First-principles data

Crystal & Symmetry & Case & Method & Remark & Result & measured \\
\hline
RaPtBr3Cl3 & Cm & - & mBEEF & - & V/N 32 Å3/atom & - \\
YNbSn(100) & P4/nmm & 10.4 Å film & r2SCAN meta-GGA & - & mean nearest-neighbour distance 2.928 angstrom; separation of the film's two opposite outermost atomic planes 8.780 angstrom; shortest nearest-neighbor distance 2.839 angstrom & - \\
thallium oxychloride & - & S$_{\mathrm{Cl}}$ in a sheet, 1 in 8 & HSEsol & doubtful & VBM depth below vacuum 8.1 eV & - \\
Y3Sc2In3N8 & C2/m & neutral In vacancy (site 1 of 2), 32-atom cell & r²SCAN+D3(BJ)-ATM & - & calculated largest eigenvalue gap in the neighborhood of the Fermi level 1.663 eV; calculated highest occupied to lowest unoccupied eigenvalue gap 0.000 eV & - \\
La2AsBi & R-3m & Sn substituting for Bi, 1 in 7 & r2SCAN meta-GGA & - & average DOS within approximately ±0.4 eV of the Fermi level 0.310 states/eV per atom & - \\
Pd$_{2}$GeO$_{6}$ & - & sheet & HSE06 hybrid DFT & - & calculated largest eigenvalue gap in the neighborhood of the Fermi level 3.376 eV; calculated highest occupied to lowest unoccupied eigenvalue gap 3.376 eV & - \\
alumina(010) & C2/c & 11.5 Å film & rigid-ion Morse (force field) & - & surface energy 2.3 J m-2 & Al2O3 (phase not stated): mean surface energy = 0.905 J/m² (face) \\
Hf4GeC2S & P-6m2 & neutral Hf interstitial, 32-atom cell & r2SCAN meta-GGA & - & average DOS within approximately ±0.4 eV of the Fermi level 0.334 states/eV per atom & - \\
Sc$_{3}$SeS$_{2}$ & Immm & - & DFT (PBEsol) & - & V/N 18 Å3/atom & - \\
Sn2WMo2S10 & Cm & sheet, 2 layers & r²SCAN+D3(BJ) & - & VBM depth below vacuum 5.9 eV & - \\
Ba$_{2}$Pd$_{4}$SbBi$_{3}$ & C222 & Cd$_{\mathrm{Pd}}$ (site 2 of 3), 1 in 12 & DFT (PBEsol) & - & ΔE$_{sub}$ 0.4 eV & - \\
TiSn$_{2}$TaS$_{8}$ & - & neutral Va$_{\mathrm{S}}$ (next to 2 Sn and 1 Ti) in a sheet, 36-atom cell & rev-vdW-DF2 & - & average DOS within approximately ±0.4 eV of the Fermi level 0.152 states/eV per atom & - \\
KIrS$_{2}$ & R$\bar{3}$m & neutral Va$_{\mathrm{K}}$, 28-atom cell & mTASK & doubtful: a missing or small moment may come from starting with too little spin, or none & calculated highest occupied to lowest unoccupied eigenvalue gap 0.000 eV & - \\
CaN$_{6}$ & Fddd & As$_{\mathrm{N}}$ (2-fold site), 1 in 36 & r2SCAN meta-GGA & - & calculated largest eigenvalue gap in the neighborhood of the Fermi level 2.489 eV; calculated highest occupied to lowest unoccupied eigenvalue gap 2.489 eV & - \\
RhIn$_{2}$ & P$\bar{6}$2m & - & HSE06 hybrid DFT & doubtful: it includes the strain energy of another functional's geometry & E$_{form}$ -0.4 eV per atom & - \\
K2PbO3 & Cmc21 & P substituting for O (next to 2 Pb), 1 in 18 & DFT (PBEsol) & - & ΔE$_{sub}$ 4.2 eV & - \\
PtAu$_{4}$Ag & Cmmm & neutral Pt$_{\mathrm{Ag}}$, 36-atom cell, from the pure elements & HSE06 hybrid DFT & doubtful: it includes the strain energy of another functional's geometry & E$_{f}$ 0.2 eV & - \\
Nb$_{3}$V$_{8}$Al & P3m1 & Ta$_{\mathrm{V}}$ (site 2 of 4), 1 in 24 & HSE12s & - & average DOS within approximately ±0.4 eV of the Fermi level 0.859 states/eV per atom & - \\
Rb$_{2}$CdZn$_{2}$S$_{4}$ & C2/m & - & DFT (PBEsol) & - & V/N 24 Å3/atom & - \\
orthorhombic potassium cyanide(001) & Pmmn & 21.1 Å film & N12-SX & - & calculated band gap 6.4 eV & - \\
BaMgAsF(100) & P4/nmm & 10.9 Å film & HSE06 hybrid DFT & - & CBM depth below vacuum 2.2 eV & - \\
AuCu3 & P63/mmc & Ni substituting for Cu, 1 in 18 & optB88-vdW & doubtful: it includes the strain energy of another functional's geometry & ΔE$_{sub}$ 0.1 eV & - \\
V$_{2}$Pd$_{9}$Ni & P4/mmm & Au$_{\mathrm{Pd}}$ (site 2 of 4), 1 in 36 & DFT (PBEsol) & - & average DOS within approximately ±0.4 eV of the Fermi level 1.195 states/eV per atom; spin polarization around the Fermi energy 27.25 %; total magnetization of the cell 1.586 μB; highest spin magnetic moment among all atomic sites 0.534 μB & - \\
Ti3Pt & Pm-3n & - & HSE06 hybrid DFT & - & E$_{form}$ -0.7 eV per atom & - \\
gadolinium aluminate perovskite(100) & Pnma & 5.3 Å film & HSE06 hybrid DFT & - & highest spin magnetic moment among all atomic sites 6.924 μB & - \\
Nb$_{4}$N$_{5}$ & I4/m & P$_{\mathrm{N}}$ (4-fold site), 20% P & HSE12 & - & average DOS within approximately ±0.4 eV of the Fermi level 0.317 states/eV per atom & - \\
Ni$_{3}$ZnAl$_{2}$(110) & P4/mmm & 4.1 Å film & HISS & - & calculated band gap 0.0 eV & - \\
Cu$_{2}$Au$_{2}$In$_{5}$Sn$_{3}$ & Fmm2 & - & DFT (PBEsol) & - & average DOS within approximately ±0.4 eV of the Fermi level 0.335 states/eV per atom; enthalpy of mixing ΔH$_{mix}$ from the I$\bar{4}$2m end members Au$_{4}$In$_{5}$Sn$_{3}$ and Cu$_{4}$In$_{5}$Sn$_{3}$ 6.881 meV per atom & - \\
Sc$_{5}$BiTe$_{4}$ & Immm & - & HSE06 hybrid DFT & - & average DOS within approximately ±0.2 eV of the Fermi level 0.539 states/eV per atom & - \\
LiIrPb$_{2}$O$_{6}$ & R3 & In$_{\mathrm{Pb}}$ (site 2 of 2), 1 in 8 & r2SCAN meta-GGA & - & average DOS within approximately ±0.4 eV of the Fermi level 0.376 states/eV per atom & - \\
PdAuIn$_{2}$ & - & (110) film, about 12 Å thick, with Cu for the outermost In & HSE06 hybrid DFT & - & calculated band gap 0.0 eV & - \\
Cr$_{2}$Fe$_{5}$ & I4/mmm & - & MEAM (force field) & - & bulk elastic modulus 177 GPa & - \\